A neutral Hf vacancy (site 3 of 4) in Hf4Se7Te (space group P3m1) (36-atom cell, from the pure elements) was studied in r²SCAN+D3(BJ), where its E_f equals 8.3 eV.
Within DFT (LDA), neutral antisite Si on the Mo sublattice (Si_Mo) in MoSiC2 (space group P-4m2) (32-atom supercell, referenced to the pure elements) (remark: doubtful: it includes the strain energy of another functional's geometry) is found to have an E_f of -1.5 eV.
Within DFT-HSE06, a neutral Ti-site vacancy (V_Ti) in Ti2HfSi2 (space group P4/mbm) (30-atom supercell, referenced to the pure elements) (remark: doubtful: it includes the strain energy of another functional's geometry) is found to have an E_f of 3.9 eV.
A neutral O vacancy (site 1 of 3) in KH3Cu2P2O8F2 (space group C2/m) (36-atom cell, from the pure elements) was studied in DFT-PBEsol, where its E_f equals 2.9 eV.
A neutral K-site vacancy (V_K) (6-fold site) in CdK4Br6 (space group R-3c) (44-atom supercell, referenced to the pure elements) was studied in r²SCAN+D3(BJ)-ATM (remark: doubtful: it includes the strain energy of another functional's geometry), where its E_f equals 5.1 eV.
Within DFT-PBEsol, the neutral O interstitial (O_i) in ordered ReSe0.5Te1.5 (space group P-1) (36-atom supercell, referenced to the pure elements) (remark: doubtful: it includes the strain energy of another functional's geometry) is found to have an E_f of -0.4 eV.
Within DFT-r2SCAN, a neutral Ba-site vacancy (V_Ba) (next to 8 Au and 4 Ge) in Au3Ba2Ge (space group Pmm2) (24-atom supercell, referenced to the pure elements) is found to have an E_f of 3.4 eV.
The neutral B interstitial (B_i) in PtFe2 (space group Pnma) (24-atom host supercell, Fe-rich regime) was studied in r²SCAN+rVV10 (remark: doubtful: it includes the strain energy of another functional's geometry), where its E_f equals 0.8 eV.
Neutral antisite In on the Cu sublattice (In_Cu) (site 2 of 2) in InCu4Mn (space group P63mc) (36-atom supercell, referenced to the pure elements) was studied in DFT-HSE06 (remark: doubtful: it includes the strain energy of another functional's geometry), where its E_f equals 0.8 eV.
Within SevenNet-l3i5+D3(BJ) (machine-learned potential), a neutral Se vacancy (site 1 of 3) in In4Se3S (space group P-3m1) (48-atom cell, from the pure elements) is found to have an E_f of 2.0 eV.
Within SOGGA, the neutral O interstitial (O_i) in ZnTa8 (space group I4/mmm) (27-atom host supercell, Zn-rich regime) (remark: doubtful: it includes the strain energy of another functional's geometry) is found to have an E_f of -3.9 eV.
Neutral antisite As on the N sublattice (As_N) (next to 3 Ga and 1 In) in ordered In0.5Ga1.5NAs (space group Pm) (32-atom supercell, referenced to the pure elements) was studied in DFT-PBEsol, where its E_f equals -0.7 eV.